Calculated properties

PBE+D3(BJ) predicts that TiSn<sub>2</sub>S<sub>3</sub>Se<sub>3</sub> (space group P3m1) ((0001) in-plane biaxial strain of +2.4%, no out-of-plane cell relaxation) has a harmonic average of the effective mass of holes over crystal directions of 0.780 m_e, a strain energy E<sub>s</sub> of 10.76 meV atom⁻¹ and an average in-plane stress (tensile positive) of 3.282 GPa.
DFT-PBEsol gives ordered AlP<sub>0.5</sub>As<sub>0.25</sub>Sb<sub>0.25</sub> (space group Cm) (remark: doubtful) a harmonic average of the effective mass of holes over crystal directions of 0.273 m_e.
DFT-PBE predicts that Zn2SSe (space group R3m) (at 1 GPa) has a harmonic average of the effective mass of holes over crystal directions of 0.304 m_e.
GLLB-SC predicts that ordered Sn<sub>0.1</sub>Ge<sub>0.1</sub>Si<sub>0.8</sub>C (space group Pm) ([001]–[010] shear strain: +5.4%) has a harmonic average of the effective mass of holes over crystal directions of 0.652 m_e.
DFT (r2SCAN) gives K<sub>2</sub>SeBr<sub>6</sub> (potassium hexabromoselenate) (space group Fm-3m) (under uniaxial strain of +0.5% in the [110] direction) (remark: doubtful) a harmonic average of the effective mass of holes over crystal directions of 1.081 m_e.
DFT-PBE gives Pd3Nb2Se8 (space group Pbam) (-2.4% biaxial strain in the (010) plane) a harmonic average of the effective mass of holes over crystal directions of 1.386 m_e, a strain energy E<sub>s</sub> of 5.850 meV atom⁻¹ and an average in-plane stress (tensile positive) of -1.716 GPa.
DFT (LDA) gives ordered Sn<sub>1.5</sub>Ge<sub>0.5</sub>SiN<sub>4</sub> (space group Pm) (remark: doubtful) a harmonic average of the effective mass of holes over crystal directions of 1.635 m_e.
DFT-PBE gives Mg<sub>2</sub>SnHfO<sub>6</sub> (space group R3) a harmonic average of the effective mass of holes over crystal directions of 1.857 m_e.
DFT-PBE gives ScGe<sub>2</sub>NbO<sub>8</sub> (space group I-4) (under uniaxial strain of +1% in the [001] direction) (remark: doubtful) a harmonic average of the effective mass of holes over crystal directions of 1.506 m_e.
DFT (r2SCAN) predicts that Sr2InNbO6 (space group P4/mmm) (remark: doubtful) has a harmonic average of the effective mass of holes over crystal directions of 0.633 m_e.
LDA+U gives Ba<sub>2</sub>TiPbO<sub>6</sub> (space group Amm2) (-1.5% (001) biaxial strain) (remark: doubtful) a harmonic average of the effective mass of holes over crystal directions of 0.574 m_e.
DFT (LDA) gives ordered HfGe<sub>0.5</sub>Si<sub>0.5</sub>O<sub>4</sub> (space group C2/m) a harmonic average of the effective mass of holes over crystal directions of 1.659 m_e.